Calculated properties

Crystal	Symmetry	Case	Theory	Remark	Result
amorphous-phase InGaZnO4	-	Ga atom (bonded to 4 O at 1.84 to 1.88 Å), sample 5, generated by quenching, no defect introduced	HSE06 on r2SCAN geometries	such values missed their lab check; a learned potential made the glass	NQCC C_Q for Ga-71 9.3 MHz
o-hafnium dioxide	Pca21	H at an interstitial site (H_i), most stable configuration on the diffusion path	DD-r2SCAN	a rival form or path lies close; not checked against measurements	lowest principal value of the elastic dipole tensor for q = +1, EF = E_VBM (positive = expansive) -2.1 eV; median eigenvalue of Pij for q = +1 and EF = Ev (positive = lattice expansion) 3.4 eV; most positive principal value of the elastic dipole tensor for charge state +1, Fermi level pinned at the VBM (positive for an expansive defect) 5.3 eV
Si (elemental silicon)	Fd-3m	compressive loading in the [111] direction, uniaxial stress state	r2SCAN	-	true compressive stress at 21% compression 30.5 GPa; true compressive stress at 22% compression 30.2 GPa
o-HfO2(100) on a-Al2O3	-	mean line of the regular O atoms inside the orthorhombic HfO2 in a stack	PBEsol ΔSCF on HSE06 geometries	one small model of the interface	core-level O 1s binding energy (from the valence band maximum of orthorhombic HfO2, calibrated to one measured line) 528.50 eV
bare Cu(111) surface	-	reaction SiH3(NiPr2) → C6H16NSi* + H* (by C-H scission; SiH3(NiPr2) = (diisopropylamino)silane) at a full inhibitor layer of butanethiol (bound by BuSH → C4H9S* + ½ H2; 6.1 per nm²), less one molecule per cell,, cell footprint 1.48 nm²	r2SCAN+rVV10	not checked against measurements	energy of the transition state with respect to the separated reactants 2.26 eV; activation energy Ea referenced to the adsorbed state 2.80 eV; ΔE‡ shift of the TS level by the inhibitor (inhibited − uninhibited, best site on each) 2.41 eV
gaseous MoO2F	-	name: fluorodioxomolybdenum	ωB97M-V//ωB97X-D3(BJ)	-	Mo 4d character of the excess-electron orbital in the relaxed anion 61 %; Mo 5s character of the excess-electron orbital in the relaxed anion 26 %; O 2p character of the excess-electron orbital in the relaxed anion 10 %; excess-electron orbital RMS radius (optimised anion) 1.5 Å
wz-AlN with a cation-site Gd concentration of 4.17%	-	fully relaxed, single Al46Gd2N48 SQS	r2SCAN+rVV10	-	ε11^S (static, ⊥ c) 8.18; static relative permittivity εr along c at constant strain 9.67
breakdown of CCCCC already adsorbed on Al/Ir-terminated IrAl(110) into CCCC* and adsorbed C	-	-	RPBE//rev-vdW-DF2	-	Ea from the adsorbed reactant 2.14 eV
single interstitial In atom in a-SiBCN:H with 8% H	-	net charge +1, mean of the cells	r2SCAN	not checked against measurements; the glass is a bond-switching model; the guest binds to a flaw of the glass in some cells	ΔE‡ for 10 Å migration from the lowest-energy site 1.79 eV
the reaction Ti(CH3CH(CH2)CH3)Cl3* → TiCl3* + CH3CH(CH2)CH3* on Al-terminated γ-TiAl(110)	-	-	rev-vdW-DF2	this method puts whole depositions too far uphill	reaction energy at infinite separation of the adsorbed species 0.35 eV
reaction CHC* → CH* + C* on Ru(0001) precovered with 3.9 CO per nm²	-	1.02 nm² of surface per periodic cell	rev-vdW-DF2	-	breaking C–C bond length in the transition state 2.10 Å; transition-state imaginary-mode wavenumber with immobile slab atoms, sign dropped 278 cm⁻¹; net Bader charge on the adsorbate in the activated complex -0.86 e; ΔZPE‡ (forward) -0.05 eV
the gas-phase reaction Al(CH3)3 + Si(OCH3)(OSiH3)3 → Al(OSi(OSiH3)3)(CH3)2 + C2H6	-	second reactant: a molecular model of a methoxy group; surface modeled: silica	ωB97X-D3(BJ)	-	d(C–C) of the new bond in the second product 1.53 Å; MBO of the newly formed C–C bond in the second product 1.09; Hirshfeld charge q(C) at the reaction site of product 2 -0.12 e
clean Ge(001)-(2×1)	-	reaction AsH3(g) → AsH2* + H* (dissociative adsorption; AsH2 goes to the Ga atom and H to the Ge atom) at the two atoms of one dimer (bare Ge and bare Ga), cell cross-section 2.56 nm² parallel to the surface	r2SCAN+rVV10	-	formed As-Ga bond length in the final state (FS) 2.43 Å; formed H-Ge bond length in the final state (FS) 1.54 Å
gaseous Zn(allyl)Me	-	name: (allyl)(methyl)zinc	ωB97M-V without VV10//ωB97X-D3(BJ)	not checked against measurements	electronic contribution to the mean static polarizability 11.8 Å³
clean Si-Co-Si trilayer-terminated CoSi2(111)	-	O atom (bonded to H, and to Si and Co of the surface) of intact adsorbed OH, surface concentration Γ = 0.91 nm⁻²	PBEsol ΔSCF on r2SCAN+rVV10 geometries	its lab check passed, but had no case like this	O 1s core-level binding energy relative to EF (calibrated against one experimental peak) 532.06 eV
ZrO2 (polar orthorhombic, No. 29) doped with Sc and Nb on 3.12% and 3.12% of the cation sites respectively	-	fully relaxed, single Zr30ScNbO64 SQS	r2SCAN+rVV10	not checked against measurements	direction-averaged optical permittivity 5.10
tausonite (strontium titanium oxide)	-	B substitutional on Ti (B_Ti)	r2SCAN with HSE06 band edges	the host's gap is unsure; the carriers probably lie mostly on the host's atoms; this method missed its lab check	(3+/−) level relative to the valence band maximum 0.95 eV; (3+/−) level's depth below the conduction band minimum 2.38 eV
α-Al2O3	R-3c	As on Al's site, charge +1, spin 1/2, about C3 symmetry, nucleus: O with 3 Al at 1.87 to 1.99 Å and 1 As at 1.93 Å, 1.93 Å from the atom with the most spin, mean of 3 alike	HSE06	this charge is never the stable one	¹⁷O principal hyperfine coupling constant (smallest in magnitude) -80.0 MHz; ¹⁷O principal hyperfine coupling constant (middle by magnitude) -80.2 MHz; principal component of A(¹⁷O) with the largest absolute value -153 MHz; core spin-polarisation contribution to A_iso(¹⁷O) 18.8 MHz
amorphous Si3N4 with 4.3 NH2 and 4.3 NH per 100 Å² of surface	-	reaction WF6 → WF5* + F* (opening one of the surface's Si-N bonds), cell footprint 1.16 nm²	r2SCAN+rVV10	an unconfirmed saddle; one patch of a glass that a learned potential made; the slab has a lower form	dTS(W–N) of the bond formed in the reaction 1.97 Å; dTS(F–Si) of the bond formed in the reaction 1.76 Å; dTS(W–F) of the bond cleaved in the reaction 2.28 Å; dTS(N–Si) of the bond cleaved in the reaction 2.10 Å; TS imaginary frequency (lower bound) 56 cm⁻¹
gaseous FeCpCl⁻	-	anion of: chloro(cyclopentadienyl)iron	ωB97M-V//ωB97X-D3(BJ)	-	multiplicity of the most stable spin state 4
an isolated pair of neutral B and Ba atoms	-	lowest electronic state found, spin-unrestricted	scalar-relativistic r2SCAN	-	⟨S²⟩ at 1.6 Å 0.77; ⟨S²⟩ at 1.8 Å 0.77; ⟨S²⟩ at 2 Å 3.76; ⟨S²⟩ at 2.2 Å 3.76
SiH2 adsorbed on silanol-terminated α-cristobalite SiO2(101), 4.9 single (non-geminal) silanols per nm²	-	coverage 0.61 per nm², reacted: SiOH3 (with OH from the surface, on Si)	RPBE-D3//r2SCAN+rVV10	the same calculation in r2SCAN+rVV10 missed its lab check; other products may be lower	reactive adsorption energy from the gas (negative if exothermic) -2.33 eV
CdTe (cadmium(II) telluride)	F-43m	sheared along [11-2] on (111), cell otherwise free to relax	r2SCAN	-	stored elastic energy under 21% shear deformation 39.7 meV per atom; stored elastic energy under 24.5% shear deformation 51.7 meV per atom; stored elastic energy under 28% shear deformation 64.4 meV per atom; stored elastic energy under 31.5% shear deformation 78.0 meV per atom; stored elastic energy under 35% shear deformation 92.1 meV per atom; stored elastic energy under 38.5% shear deformation 106.8 meV per atom
the aqueous cleavage of the Ge-H bond of GeF3-H by HF2⁻	-	3 further explicit waters, etchant at 1 mol/L, associative path	ωB97M-V/C-PCM//B3LYP-D4	this method missed its lab check	relative Gibbs energy of the pre-reactive complex (25 °C, separated reactants as zero) 38.6 kJ mol⁻¹; G_rel of the 1st intermediate (adduct, T = 25 °C, referenced to separated reactants) -27.7 kJ mol⁻¹; free energy of the Ge–F bond-forming/H-transfer transition state TS2 at 25 °C relative to the reactants at infinite separation -21.6 kJ mol⁻¹; Gibbs energy ΔG of the 2nd intermediate (addition complex) relative to the infinitely separated reactants at 25 °C -23.6 kJ mol⁻¹; Gibbs energy of the third transition state relative to the separated reactants (Ge-H breaks and H transfer, 25 °C) 24.2 kJ/mol; product-complex free energy at 25 °C, referenced to the free reactants -90.4 kJ mol⁻¹